luzonite Ga3AlAs4 in P-43m, Gd on Ga's site, an ordered alloy, in the growth that favours it most, with chemical potentials relative to the elements of -3.61 eV for Gd and -0.9 eV for Ga
functional: r²SCAN with HSE06 band edges
remark: the defect may not keep this charge in a larger cell; the guest's 4f shell is frozen; not checked against measurements
defect formation energy at the valence band maximum (q = +1): 2.85 eV
defect formation energy at the valence band maximum (q = -1): 4.67 eV

Zn<sub>3</sub>MgSe<sub>4</sub> in P-43m, Ga incorporated on the Zn sublattice, alloy with ordered site occupancies, growth conditions best suited to forming the defect, μ_Ga − μ_Ga(elemental) = 0 eV, μ_Zn − μ_Zn(elemental) = -0.32 eV
functional: r²SCAN with HSE06 band edges
remark: not checked against measurements
defect formation energy at the valence band maximum (q = +1): -1.32 eV
defect formation energy at the valence band maximum (q = -1): 3.85 eV
defect formation energy E^f for a mid-gap Fermi level: -0.01 eV

Al<sub>2</sub>SbAs in P-4m2, B incorporated on the Sb sublattice, alloy with ordered site occupancies, growth conditions best suited to forming the defect, μ_B − μ_B(elemental) = -0.1 eV, μ_Sb − μ_Sb(elemental) = -0.48 eV
functional: r²SCAN+rVV10 with HSE06 band edges
remark: not converged with the cell's size; not checked against measurements
defect formation energy at the valence band maximum (q = -1): 2.86 eV

zincblende cadmium telluride in F-43m, Pd incorporated on the Cd sublattice, at the chemical-potential limit giving the lowest formation energy, Δμ(Pd) = -0.45 eV, Δμ(Cd) = -0.74 eV (elemental references)
functional: r²SCAN+rVV10 with HSE06 band edges
remark: not checked against measurements
defect formation energy at the valence band maximum (q = +1): 1.37 eV
defect formation energy at the valence band maximum (q = 0): 1.68 eV
defect formation energy at the valence band maximum (q = -1): 2.56 eV
defect formation energy at the valence band maximum (q = -2): 4.06 eV
defect formation energy E^f for a mid-gap Fermi level: 1.68 eV

rhombohedral barium titanate, P incorporated on the Ti sublattice, at the chemical-potential limit giving the lowest formation energy, Δμ(P) = -0.31 eV, Δμ(Ti) = -2.33 eV (elemental references)
functional: r²SCAN with HSE06 band edges
remark: not checked against measurements
defect formation energy at the valence band maximum (q = +1): -1.02 eV
defect formation energy E^f for a mid-gap Fermi level: 0.96 eV

Al<sub>7</sub>BN<sub>8</sub> in Cm, Sc incorporated on the Al sublattice, chemically ordered alloy, 4b position with a first shell of 4 N at a mean radius of 1.90 Å, growth most favourable to this defect, μ − μ<sub>element</sub> = -3.33 eV for Sc and -2.23 eV for Al
functional: r²SCAN with HSE06 band edges
remark: the host itself is unstable; the chemical potentials are unsure; not checked against measurements
defect formation energy at the valence band maximum (q = +2): -0.08 eV
defect formation energy at the valence band maximum (q = 0): 1.23 eV
defect formation energy at the valence band maximum (q = -1): 5.75 eV
defect formation energy at the valence band maximum (q = -2): 10.63 eV
defect formation energy at the valence band maximum (q = -3): 16.12 eV
defect formation energy E^f for a mid-gap Fermi level: 1.23 eV

α-Al2O3 in R-3c, interstitial P, in the growth that favours it most, with chemical potentials relative to the elements of 0 eV for P
functional: r²SCAN with HSE06 band edges
remark: a lower state may be missing; not checked against measurements
defect formation energy at the valence band maximum (q = +2): 0.95 eV
defect formation energy at the valence band maximum (q = +1): 4.86 eV
defect formation energy at the valence band maximum (q = -1): 16.10 eV
defect formation energy at the valence band maximum (q = -2): 23.26 eV

tetragonal lead titanate in P4mm, Mn incorporated on the Ti sublattice, at the chemical-potential limit giving the lowest formation energy, Δμ(Mn) = -2.02 eV, Δμ(Ti) = -5.74 eV (elemental references)
functional: r²SCAN with HSE06 band edges
remark: not converged with the cell's size; not checked against measurements
defect formation energy at the valence band maximum (q = +1): 0.76 eV